crystal & symmetry & method & result \\
\hline
NiRhAs2Se6 & C2 & rev-vdW-DF2 & average bond length from Ni to its 6 closest atoms 2.435 Å; average bond length from Rh to its 6 closest atoms 2.485 Å \\
monoclinic NiPt$_5$GeSi$_5$ & No. 6 & DFT (PBE) & average bond length from Ni to its 6 closest atoms 2.460 Å; average bond length from Pt to its 6 closest atoms 2.546 Å \\
monoclinic Ba$_2$FeNiF$_8$ (barium iron nickel fluoride) & No. 8 & DFT (PBEsol) & average bond length from Ni to its 6 closest atoms 2.038 Å; average bond length from Fe to its 6 closest atoms 2.032 Å \\